Ca2O4SrZn (space group Cmcm, #63) / r²SCAN / electron mass (along a): 0.40 m_e / electron mass (along c): 0.41 m_e / electron mass (along b): 0.50 m_e
Cm(OH)3 (space group P63/m, #176) / r²SCAN / electron mass (in the ab plane): 0.52 m_e / electron mass (along c): 0.46 m_e
Br4LiNa2Tl (space group Cmcm, #63) / r2SCAN+rVV10 / electron mass (along a): 0.74 m_e / electron mass (along c): 1.1 m_e / electron mass (along b): 3.5 m_e
GeS7Sb4 (space group P21/m, #11) / r2SCAN+rVV10 / electron mass (along b): 0.18 m_e / electron mass (at 4° from a): 1.1 m_e / electron mass (at 4° from the normal to the ab plane): 1.7 m_e
Br8IrZn2 (space group C2/m, #12) / r2SCAN+rVV10 / electron mass (along b): 2.5 m_e / electron mass (at 16° from the normal to the bc plane): 17 m_e
Li2RaMnV2O8 (space group P-3) / r2SCAN+U / electron mass (in the ab plane): 8.9 m_e / electron mass (along c): 20 m_e
OsOF4 (space group P212121) / r2SCAN+rVV10 / electron mass (along a): 4.9 m_e / electron mass (along c): 22 m_e / electron mass (along b): 34 m_e
Li3Te4U (space group P2/c, #13) / r2SCAN+rVV10 / electron mass (at 3° from c): 3.6 m_e / electron mass (along b): 17 m_e / electron mass (at 3° from the normal to the bc plane): 18 m_e
Cs2EuMgSb2 (space group P-4m2) / r2SCAN+rVV10 / electron mass (in the ab plane): 0.30 m_e / electron mass (along c): 0.61 m_e
Br6InIr (space group C2, #5) / r2SCAN+rVV10 / electron mass (at 6° from [101]): 0.88 m_e / electron mass (along b): 3.2 m_e / electron mass (at 5° from [10−1]): 11 m_e
Au2CuF6 (space group C2/c, #15) / r²SCAN / electron mass (at 8° from a): 2.3 m_e / electron mass (along b): 17 m_e / electron mass (at 8° from the normal to the ab plane): 18 m_e
Cl3IPdRb2 (space group Amm2, #38) / r2SCAN+rVV10 / electron mass (along c): 0.48 m_e / electron mass (along b): 0.77 m_e / electron mass (along a): 8.4 m_e
CdMg3Te4 (space group P-4m2, #115) / r2SCAN+rVV10 / electron mass (in the ab plane): 0.19 m_e / electron mass (along c): 0.21 m_e
Eu2B5O9(OH)·H2O (space group P1, #1) / r²SCAN / electron mass (at 24° from [10−1]): 0.54 m_e / electron mass (at 23° from [01−1]): 0.57 m_e / electron mass (at 17° from a): 0.67 m_e
niobium dioxide (space group I41/a, #88) / r²SCAN / electron mass (in the ab plane): 0.65 m_e / electron mass (along c): 1.6 m_e
C14H11NO (space group P-1, #2) / r2SCAN+rVV10 / electron mass (at 10° from [11−1]): 2.1 m_e / electron mass (at 26° from the normal to the bc plane): 3.3 m_e / electron mass (at 4° from [011]): 11 m_e
Ag2LiPS4 (space group I-42m, #121) / r²SCAN / electron mass (in the ab plane): 0.39 m_e / electron mass (along c): 0.42 m_e
Np3Rb3S8Sn (space group R-3m, #166) / r2SCAN+rVV10 / electron mass (in the ab plane): 0.59 m_e
C26H38N4NiO4 (space group P-1, #2) / r2SCAN+rVV10 / electron mass (at 10° from [101]): 5.3 m_e / electron mass (at 14° from [10−1]): 8.2 m_e / electron mass (at 4° from the normal to the ac plane): 30 m_e
K2MnRh2S6 (space group C2/m, #12) / r²SCAN / electron mass (along b): 2.0 m_e / electron mass (along a): 3.6 m_e / electron mass (normal to the ab plane): 17 m_e
RbNa2CrH6 (space group Pnnm) / r²SCAN / electron mass (along b): 0.49 m_e / electron mass (along a): 0.76 m_e / electron mass (along c): 1.2 m_e
Cd2MgSSe2 (space group Cmc21, #36) / r2SCAN+rVV10 / electron mass (along c): 0.18 m_e / electron mass (along a): 0.18 m_e / electron mass (along b): 0.19 m_e
Br6ErRbSr (space group P-31c, #163) / r2SCAN+rVV10 / electron mass (in the ab plane): 3.5 m_e / electron mass (along c): 16 m_e
DyRbTe3Zn (space group Cmcm, #63) / r2SCAN+rVV10 / electron mass (along a): 0.22 m_e / electron mass (along c): 1.1 m_e / electron mass (along b): 2.5 m_e